PBE run on TaNbCo3Ga [P-6m2], -1.6% uniaxial strain along [0001] finished: mean transverse strain = 0.498 %
PBE+D3(BJ) run on Ta2Mo2O11 [R-3m], +0.75% uniaxial strain along [11-20] finished: mean transverse strain = -0.332 %
PBEsol run on NiO [R-3m, No. 166], +2.4% [0001] uniaxial strain finished: mean transverse strain = -0.908 %
PBE run on Ni2Pd [Immm, No. 71], +0.75% [001] uniaxial strain (remark: doubtful) finished: mean transverse strain = -0.286 %
PBEsol run on NbO6Sr2Ti [P4/mmm, No. 123], -1.2% [001] uniaxial strain finished: mean transverse strain = 0.252 %
PBEsol run on rhombohedral double perovskite Ba2BiO6Ta, +2% [0001] uniaxial strain finished: mean transverse strain = -0.587 %
PBEsol run on AsMn2Na2Sb [P4mm, No. 99], +2.4% [110] uniaxial strain finished: mean transverse strain = -0.513 %
PBEsol run on ordered Hf0.25Zr0.75O2 [I-42m, No. 121], +2% [110] uniaxial strain finished: mean transverse strain = -0.637 %
PBEsol run on chalcopyrite CuGaSe2, -0.5% [110] uniaxial strain finished: mean transverse strain = 0.151 %
PBE run on tetragonal perovskite O3PbTi, -0.8% [001] uniaxial strain finished: mean transverse strain = 0.150 %
PBE run on AgCuO [Cmme, No. 67], +3.6% [001] uniaxial strain (remark: doubtful) finished: mean transverse strain = -1.365 %
PBEsol run on chalcopyrite ZnSnP2 [I-42d], +3% uniaxial strain along [001] finished: mean transverse strain = -0.961 %
PBEsol run on GaAlNAs [P3m1], +4.5% uniaxial strain along [1-100] finished: mean transverse strain = -1.417 %
PBE run on MgO3Si [R32, No. 155], -2.4% [1-100] uniaxial strain finished: mean transverse strain = 0.631 %
PBE run on anatase O2Ti, +1% [110] uniaxial strain finished: mean transverse strain = -0.415 %
PBEsol run on AlB2-type NbB2 [P6/mmm], -1% uniaxial strain along [0001] finished: mean transverse strain = 0.276 %
PBE run on MnN2V [R-3m, No. 166], -2% [11-20] uniaxial strain finished: mean transverse strain = 0.511 %
PBEsol run on Mn3NNi [P4/mmm, No. 123], +1% [110] uniaxial strain (remark: doubtful) finished: mean transverse strain = -0.324 %
PBEsol run on matlockite-type BaBrF [P4/nmm, No. 129], +1.2% [110] uniaxial strain finished: mean transverse strain = -0.376 %
PBEsol run on CuAu-ordered GaP0.5As0.5, +1% [001] uniaxial strain finished: mean transverse strain = -0.299 %
LDA run on LiGaO2 [P4/mmm], -0.8% uniaxial strain along [001] finished: mean transverse strain = 0.193 %
PBE run on C2InV [P3m1, No. 156], +1% [0001] uniaxial strain finished: mean transverse strain = -0.227 %
PBEsol run on Sn2V [P6422, No. 181], +1.2% [0001] uniaxial strain finished: mean transverse strain = -0.269 %
PBE run on tetragonal perovskite BaO3Ti, +0.5% [001] uniaxial strain finished: mean transverse strain = -0.105 %
PBE run on 8H-ZnS [P63mc], -0.75% uniaxial strain along [0001] finished: mean transverse strain = 0.177 %
PBE run on chalcopyrite MgSiN2 [I-42d], -2.25% uniaxial strain along [110] finished: mean transverse strain = 0.783 %
r²SCAN run on Y5Si3 [P63/mcm], -0.5% uniaxial strain along [0001] finished: mean transverse strain = 0.078 %
PBEsol run on Al3Ga2InN6 [P3m1, No. 156], -3% [0001] uniaxial strain finished: mean transverse strain = 0.751 %
PBE run on Al2LaLuO6 [I-42m, No. 121], +2.4% [001] uniaxial strain finished: mean transverse strain = -0.786 %
PBE run on tetrataenite (FeNi), -0.75% [001] uniaxial strain finished: mean transverse strain = 0.248 %
PBEsol run on CdHg2Te4Zn [P-42m, No. 111], +1% [001] uniaxial strain finished: mean transverse strain = -0.396 %
PBE run on Al2GaInO6 [R3, No. 146], +1.5% [11-20] uniaxial strain finished: mean transverse strain = -0.409 %